Simulation summary

Compound  Space group  Case  Method  Remark  Total spin moment m<sub>s</sub> of the cell [μ_B]  Largest local magnetic moment (spin contribution) [μ_B]
AgCN<sub>4</sub>H<sub>4</sub>  P-1  Cd incorporated on the Ag sublattice (Cd<sub>Ag</sub>), 1 out of 4  r2SCAN+D3(BJ)-ATM  -  1  0.161
wurtzite gallium monophosphide  -  Se incorporated on the Ga sublattice (Se<sub>Ga</sub>), 1 out of 24  PBEsol  -  1  0.171
AgZn<sub>2</sub>AlS<sub>4</sub>  I-42m  Au incorporated on the Zn sublattice (Au<sub>Zn</sub>), 1 out of 8  PBEsol  -  0.912  0.180
Ca<sub>2</sub>MnBr<sub>6</sub>  -  Te incorporated on the Br sublattice (Te<sub>Br</sub>) (next to 2 Ca and 1 Mn) in a sheet, 1 out of 18  LDA  -  14  4.793
Mg2CdZn3S6  Cm  Br substituting for S (next to 2 Cd and 2 Zn), 1 in 12  LDA  doubtful: the moment doesn't fit the electron count, so bands are partly filled on this k-mesh  0.524  0.043
ilmenite nickel titanium trioxide  R-3  Si incorporated on the Ti sublattice (Si<sub>Ti</sub>), 1 out of 8  r2SCAN  not the ground state  16  1.658
triclinic CaGe<sub>2</sub>O<sub>5</sub>  -  In incorporated on the Ge sublattice (In<sub>Ge</sub>) (site 1 of 3), 1 out of 8  LDA  -  1  0.285
TlCdCrCl6  P312  neutral Cl vacancy, 27-atom cell  PBEsol  -  10  3.398